Calculated properties

manganese iron sulfide (MnFeS3) (space group P2_1/m), (1 1 0) facet, 11.2 Å film | HSE06 | D(E) averaged from about 0.2 eV below to about 0.2 eV above E_F: 0.092 states/eV per atom | DOS spin polarization near E_F: 99.34 % | maximum local spin moment: 3.751 μ_B
NiAuTe4 (space group P2/m), As substituting for Au, 1 in 4 | MACE-MPA-0 (machine-learned potential) | substitution energy: 0.6 eV
ordered MoReS2.5Te0.5Se (space group Pm) | r²SCAN+rVV10+SOC | calculated energy band gap: 0.0 eV
ordered Sr0.8Ca0.2O (space group I4/m), point defect Y_Ca, 1 in 4 | r2SCAN | lattice constant a: 8.028 Å | c-axis length: 5.106 Å | average distance from the impurity site to the 6 nearest atoms: 2.360 Å | atomic volume change ΔΩ/Ω_0: -0.299 %
platinum palladium telluride (Pt2PdTe6) (space group P-31m) | HSE06+D3(BJ) | enthalpy of formation: -0.5 eV/atom
Ir3Ge (space group I4/mcm) | PET-OMat-S (machine-learned potential) | arithmetic mean of the Voigt and Reuss shear moduli: 103.3 GPa | aggregate Young's modulus Y (VRH): 275.3 GPa | elastic stiffness coefficient c11: 419.9 GPa | elastic stiffness coefficient c12: 189.7 GPa | elastic stiffness coefficient c13: 203.2 GPa | elastic stiffness coefficient c33: 435.3 GPa
ZnIn4P4S (space group R3m), (11-20) surface, 8.2 Å film | PBEsol+U | EA: 4.0 eV
AgSn2InTe4 (space group P2/m), neutral Sn-on-Te antisite (next to 1 Ag, 2 In and 3 Sn), 32-atom cell | r2SCAN | D(E) averaged from about 0.4 eV below to about 0.4 eV above E_F: 0.350 states/eV per atom
neptunium gold silicide (NpAu2Si2) (space group I4/mmm), (1 0 0) facet, 8.3 Å film | r2SCAN | D(E) averaged from about 0.2 eV below to about 0.2 eV above E_F: 0.414 states/eV per atom | DOS spin polarization near E_F: 37.56 % | maximum local spin moment: 4.064 μ_B
Ir-Co compound Ir3Co4 (space group I4/mmm) | PBEsol | aggregate shear-wave velocity V_S: 3.214 km/s | Debye temperature from elastic constants: 463.1 K
niobium selenide (Nb2Se3), point defect Ta_Nb (site 1 of 2) in a sheet, 1 in 14 | OFR2 | D(E) averaged from about 0.4 eV below to about 0.4 eV above E_F: 0.405 states/eV per atom
YSc3Al2N6 (space group P2/m), neutral Sc vacancy (site 2 of 2), 24-atom cell, from the pure elements | r2SCAN (remark: doubtful: a reported test of magnetic order or of stability may not show what is said of it) | energy of formation: 8.6 eV